Calculated properties

| Formula | Symmetry | System | Theory | Remark | Result |
|---|---|---|---|---|---|
| CH3CO on Ni-terminated δ-Ni2Si(100), axes b < a < c | - | - | rev-vdW-DF2 | this method missed its lab check | formation energy (against CH4(g), H2O(g) and H2(g)) 1.64 eV |
| amorphous SiO2 surface with 4.1 fluorine atoms per square nanometer | - | etch step (*O)2SiF2 + HF(g) + H2O(g) → (*O)SiF3 + *OH + H2O(g) (HF breaking the Si-O back bond, with H2O as the proton's relay), at the Si atom initially bonded to two F (1.56, 1.58 Å) and two O (1.60, 1.61 Å), 1.61 Å bond cleaved, 1.45 nm² surface cell | HSE06-D3(BJ)//r2SCAN+rVV10 with a ωB97M-V cluster correction | r2SCAN+rVV10 missed its lab check on barriers; one patch of a glass that a learned potential made; one site of one small amorphous model; the surface is metastable, as it has a lower form | activation barrier (from the adsorbed state) 0.36 eV; transition-state energy (relative to the separated reactants) -0.52 eV; reverse barrier (from the adsorbed products) 0.37 eV; overall barrier (largest rise from any state to a later one, desorption included) 0.55 eV |
| gas-phase electron-impact dissociative ionization PH2(NH2) + e⁻ → H⁺ + PH(NH2) + 2e⁻ | - | - | ωB97M-V//ωB97X-D3(BJ) | not checked against measurements; a structure keeps a stray imaginary mode | thermochemical threshold energy at 0 K 16.63 eV |
| titanium at the Σ7 (21-30)[0001] symmetric tilt grain boundary in hcp ruthenium | - | 0.61 nm² per solute atom | DFT (PBEsol) | only its sign in r2SCAN was checked against measurements; the host has moments that may be an artifact | Rice-Wang change in the work of separation per solute atom (negative if embrittling) (solute left where the cleavage finds it) 0.17 eV |
| S substituting for Si at the metastable form of the coincidence interface of C54 TiSi2(001) with N-terminated TiN(111) | - | one solute atom per 1.38 nm², matched at 7:19 surface cells, rotated by 4.2°, TiN strained by -3.1% and -3.6%, with a the shortest axis and c the longest | DFT (PBEsol) | not checked against measurements; an idealized interface, with no sites tried inside the TiN; the clean interface may be only metastable | segregation energy from a substitutional site in bulk TiSi2 (negative if bound) (most stable site) -0.82 eV |
| cubic Al2Ca | Fd-3m, No. 227 | V_Al center | RPBE | the same calculation in r2SCAN missed its lab check on diffusion in compounds | migration barrier 0.74 eV; activation energy of diffusion, formation plus migration (stoichiometric crystal at 300 °C) 1.93 eV |
| Ir(111) slab, initially bare, with S surface coverage of 3.9 atoms per square nanometre | - | in-plane supercell area: 0.76 nm2 | r2SCAN+rVV10 | - | number of broken back bonds in the cell 0.0 |
| Re at the coincidence interface of Mo(110) with TiN(001) | - | one solute atom per 0.84 nm², matched at 12:10 surface cells, rotated by 26.2°, TiN strained by -1.9% and -4.1% | DFT (PBEsol) | not checked against measurements; an idealized interface, with no sites tried inside the TiN | segregation energy from a substitutional site in bulk Mo (negative if bound) (most stable site) -0.24 eV |
| amorphous In-Zn-O with In:Zn = 1:2 | - | hydroxyl's O at interstitial H (charge -1; with two electrons trapped on metals) | r2SCAN ΔSCF | a learned potential made the glass; most sites may ionize in a larger cell; some sites include a lasting rearrangement of the glass; most sites are probably less stable than at charge +1 | scatter (1σ) of the core-level O 1s binding-energy shift (over 8 sites) 0.57 eV |
| non-crystalline HfO2 carrying 6.7 OH per nm² of surface | - | surface Hf atom (bonded to 7 O; 3.3 Å below the surface's top heavy atom; one of 2 alike) | r2SCAN ΔSCF on r2SCAN+rVV10 geometries | its lab check passed, but had no case like this; one small patch, and a learned potential made the glass; less sure for a transition metal in a compound | core-level Hf 4f7/2 binding-energy shift (relative to the substrate's own line) 0.21 eV; initial-state part of the Hf 4f7/2 shift (relative to the substrate's own line) 0.14 eV; final-state (screening) part of the Hf 4f7/2 shift (relative to the substrate's own line) 0.07 eV |
| Cu2P7 | C2/m | - | RPBE//rev-vdW-DF2 | not checked against measurements | formation energy (from solid Cu and black phosphorus) -0.14 eV per atom |
| gas-phase dissociative electron attachment e⁻ + BF3(SMe2) → BF3⁻ + Me2S | - | - | B2GP-PLYP-D3(BJ)//ωB97X-D3(BJ) | not checked against measurements | thermochemical threshold energy at 0 K 0.98 eV |
| SiGe (F-43m) with Sb on 1.56% of the Si sites (3.7×10²⁰ cm⁻³) | - | ordered alloy, periodic array of neutral dopants, at the undoped r2SCAN lattice, no spin-orbit coupling | r2SCAN meta-GGA | not checked against measurements | Fermi level above the conduction band edge (undoped host with as many electrons in rigid bands) 0.150 eV; density of states at the Fermi level (undoped host with as many electrons in rigid bands) 3.7e+21 per eV per cm³ |
| hydroxylated monoclinic ZrO2(-111) with 4.5 bridging OH nm⁻² | - | tetrakis(dimethylamido)hafnium adsorbed on a full inhibitor layer of butanethiol (bound by BuSH + OH* → C4H9S* + H2O; 3.0 per nm²), less one molecule per cell,, 1.33 nm² periodic slab model | transition-state theory on optB88-vdW//r2SCAN+rVV10 | not checked against measurements; with estimated vibrations | Arrhenius activation energy of molecular desorption (250 °C) 1.44 eV; log10 of the rate constant of molecular desorption in s⁻¹ (150 °C) 7.9; log10 of the rate constant of molecular desorption in s⁻¹ (250 °C) 11.2 |
| hexagonal ZrCuGa | P63/mmc, No. 194 | - | HSE06 hybrid DFT | not checked against measurements; the lattice has imaginary phonons at 295 K in one or more functionals | product ρλ of resistivity and mean free path (constant mean free path, along a) 13.4 ×10⁻¹⁶ Ω m²; product ρλ of resistivity and mean free path (constant mean free path, along c) 10.4 ×10⁻¹⁶ Ω m²; product ρλ of resistivity and mean free path (constant mean free path, averaged over directions) 12.2 ×10⁻¹⁶ Ω m² |
| N at the Cu(111)/bcc Ta(110) coincidence interface | - | lowest-energy interstitial configuration, solute areal density 1/(0.78 nm²), 14-to-10 surface-cell match at 10.2° rotation, Ta strained 3.1% and -2.7% to fit | r2SCAN meta-GGA | not checked against measurements; an idealized interface, with no sites tried inside the Ta | segregation energy from an interstitial site in bulk Cu (negative if bound) -4.50 eV |
| anatase (titania) | - | Ag_Ti center | HSE06 hybrid DFT | a further charge may be stable | lowest stable charge -3 e |
| gas-phase dissociative electron attachment e⁻ + Mo(CO)5(CNMe) → Mo(CO)4(CNMe)⁻ + CO | - | CNMe: methyl isocyanide | ωB97M-V//ωB97X-D3(BJ) | not checked against measurements | thermochemical threshold energy at 0 K 0.30 eV |
| isolated system of one neutral potassium atom and one neutral krypton atom | - | most stable electronic state found | scalar-relativistic r2SCAN | - | highest occupied orbital energy (3.25 Å apart) -2.42 eV; highest occupied orbital energy (3.5 Å apart) -2.45 eV |
| gas-phase electron-impact dissociative ionization TeOF + e⁻ → F⁺ + TeO + 2e⁻ | - | - | r2SCAN-D4//ωB97X-D3(BJ) | not checked against measurements | thermochemical threshold energy at 0 K 21.23 eV |
| the (11-25) twin boundary in WC-type MoP | - | - | r2SCAN meta-GGA | - | shortest Mo-Mo distance 2.60 Å; shortest Mo-P distance 2.32 Å; shortest P-P distance 2.85 Å |
| gas-phase dissociative electron attachment e⁻ + MgCl(OiPr) → Mg(OiPr) + Cl⁻ | - | - | PBE0-D3(BJ)//ωB97X-D3(BJ) | not checked against measurements | thermochemical threshold energy at 0 K 1.12 eV |
| Pd(110) substrate with a pseudomorphic Rh coating | - | - | DFT (PBEsol) | the same calculation in r2SCAN+rVV10 missed its lab check on wetting | energy per atom to add monolayer 1 from the unstrained bulk metal (negative if it wets) 0.67 eV; energy per atom to add monolayer 2 from the unstrained bulk metal 0.00 eV; energy per atom to add monolayer 3 from the unstrained bulk metal 0.03 eV; change in surface energy from the first monolayer, against the bulk metal 1.01 J/m²; binding energy per atom of the first monolayer against free atoms (positive if bound) 6.01 eV; energy per atom to bury the first monolayer under the substrate's top layer -0.36 eV |
| gas-phase reaction SbCl3(PMe3) → SbCl3 + PMe3 | - | - | a collision-limit estimate on ωB97M(2)//PBE0-D3(BJ) | not checked against measurements | log10 of an upper bound on the high-pressure rate constant in s⁻¹ (200 °C) 12.8 |